Formula & System & Theory & Remark & Result \\
\hline
chlorinated α-Al$_2$O$_3$ (0001) surface with 5.1 terminal Cl and 5.1 bridging OH per nm² & reaction O-H* + HfCl4 → O-HfCl3* + HCl (first ligand exchange), slab area 1.37 nm² per cell & transition-state theory on rev-vdW-DF2//r²SCAN+rVV10 & r2SCAN+rVV10 missed its lab check on barriers & log10 of the barrier-crossing rate in s⁻¹ per vacant site from the gas phase at 100 °C and 1 Torr -21.3; log10 of the barrier-crossing rate in s⁻¹ per vacant site from the gas phase at 200 °C and 1 Torr -16.7; log10 of the barrier-crossing rate in s⁻¹ per vacant site from the gas phase at 300 °C and 1 Torr -13.7; log10 of the barrier-crossing rate in s⁻¹ per vacant site from the gas phase at 400 °C and 1 Torr -11.6; log10 surface reaction rate constant (s⁻¹, from the adsorbed state, 100 °C) -12.0; log10 surface reaction rate constant (s⁻¹, from the adsorbed state, 200 °C) -6.9 \\
clean (111)B surface of InAs with 2×2 reconstruction & reaction PH3(g) → PH2* + H* (dissociative adsorption) at two atoms of one trimer (bare As and bare As), periodic surface cell, 1.92 nm² & transition-state theory on rev-vdW-DF2//r²SCAN+rVV10 & r2SCAN+rVV10 missed its lab check on barriers & log10 r (r in s⁻¹ per free site), from the gas phase at 1 Torr and 400 °C -10.0; log10 r (r in s⁻¹ per free site), from the gas phase at 1 Torr and 550 °C -7.4; log10 r (r in s⁻¹ per free site), from the gas phase at 1 Torr and 700 °C -5.7; log10 k$_{ads}$→TS (k in s⁻¹) at 400 °C -2.7; log10 k$_{ads}$→TS (k in s⁻¹) at 550 °C 0.1 \\